DFT results

compound; symmetry; method; result
Rb2NaHgF6; I4/mmm; HSE06; "calculated least direct gap 1.40 eV; calculated band gap with spin-orbit coupling 1.35 eV"
Zr3TaN4; R-3m; r2SCAN; bulk modulus 283 GPa
Rb2PtF4; P4/mmm; r2SCAN; "nearest neighbours (Pt–F) 1.99 Å; nearest neighbours (Rb–F) 2.91 Å"
Mn3Ni12Ga; P4/mmm; r2SCAN; "nearest neighbours (Ni–Ga) 2.49 Å; nearest neighbours (Ni–Ni) 2.49 Å; nearest neighbours (Mn–Ni) 2.51 Å"